Calculations on K2RuCl6 [C2/m] with r2SCAN+rVV10 yield a nearest neighbours (Ru–Cl) of 2.30 Å and a nearest neighbours (K–Cl) of 3.25 Å.